Calculated properties

DFT-r2SCAN run on Au3Ga4La2Rh (P-4m2) finished: interband ε2 (3 eV) = 9.2, interband ε2 (5 eV) = 7.0
DFT-r2SCAN run on Pt4Si2Sr3 (C2/m) finished: interband ε2 (0.5 eV) = 69, interband ε2 (0.75 eV) = 44, interband ε2 (1 eV) = 26, interband ε2 (1.25 eV) = 17, interband ε2 (1.5 eV) = 13, interband ε2 (2 eV) = 11
DFT-r2SCAN run on As3Ba2GePd4 (P-4m2) finished: interband ε2 (0.5 eV) = 82, interband ε2 (0.75 eV) = 33, interband ε2 (1 eV) = 26, interband ε2 (1.25 eV) = 21, interband ε2 (1.5 eV) = 15, interband ε2 (2 eV) = 8.4
DFT-r2SCAN run on IrPt5Zn6 (P2/m) finished: interband ε2 (3 eV) = 11, interband ε2 (5 eV) = 6.3
DFT-r2SCAN run on Ir4Sn6Zr (I-42m) finished: interband ε2 (0.5 eV) = 55, interband ε2 (0.75 eV) = 23, interband ε2 (1 eV) = 12, interband ε2 (1.25 eV) = 13, interband ε2 (1.5 eV) = 12, interband ε2 (2 eV) = 11
DFT-r2SCAN run on Pd2SiTm (Pnma) finished: interband ε2 (3 eV) = 11, interband ε2 (5 eV) = 6.9
r2SCAN+rVV10 run on GeSeTe (C2/m) finished: interband ε2 (0.5 eV) = 2.4, interband ε2 (0.75 eV) = 1.6, interband ε2 (1 eV) = 3.3, interband ε2 (1.25 eV) = 2.5, interband ε2 (1.5 eV) = 2.5, interband ε2 (2 eV) = 6.5
DFT-r2SCAN run on Bi2GaHf3Zr3 (P-62m) finished: interband ε2 (3 eV) = 14, interband ε2 (5 eV) = 8.7
DFT-r2SCAN run on ruthenium monoboride (RuB) (I4_1md) finished: interband ε2 (3 eV) = 17, interband ε2 (5 eV) = 11
DFT-r2SCAN run on NdB2C2 (P4/mbm) finished: interband ε2 (3 eV) = 4.1, interband ε2 (5 eV) = 4.8
r2SCAN+rVV10 run on BaCuSe2 (P4/nmm) finished: interband ε2 (0.5 eV) = 9.5, interband ε2 (0.75 eV) = 5.1, interband ε2 (1 eV) = 3.0, interband ε2 (1.25 eV) = 2.6, interband ε2 (1.5 eV) = 2.3, interband ε2 (2 eV) = 1.7
DFT-r2SCAN run on Au6Zn7 (R-3m) finished: interband ε2 (0.5 eV) = 67, interband ε2 (0.75 eV) = 53, interband ε2 (1 eV) = 43, interband ε2 (1.25 eV) = 47, interband ε2 (1.5 eV) = 46, interband ε2 (2 eV) = 28
r2SCAN+rVV10 run on S4Sn5Te (C2/m) finished: interband ε2 (0.5 eV) = 10, interband ε2 (0.75 eV) = 11, interband ε2 (1 eV) = 15, interband ε2 (1.25 eV) = 21, interband ε2 (1.5 eV) = 25, interband ε2 (2 eV) = 36
DFT-r2SCAN run on V2Al3 (P4/m) finished: interband ε2 (0.5 eV) = 65, interband ε2 (0.75 eV) = 48, interband ε2 (1 eV) = 34, interband ε2 (1.25 eV) = 33, interband ε2 (1.5 eV) = 23, interband ε2 (2 eV) = 17
r2SCAN+rVV10 run on Bi4Ca2HfY (P2/m) finished: interband ε2 (3 eV) = 7.7, interband ε2 (5 eV) = 9.5
DFT-r2SCAN run on HfNbTa2 (Immm) finished: interband ε2 (0.5 eV) = 88, interband ε2 (0.75 eV) = 49, interband ε2 (1 eV) = 38, interband ε2 (1.25 eV) = 33, interband ε2 (1.5 eV) = 19, interband ε2 (2 eV) = 9.0